Calculated properties

* RbCrZrF7 (Amm2): r²SCAN+U crystallographic density D<sub>x</sub> 3.90 g/cm3, energy relative to the most stable decomposition products 56 meV/atom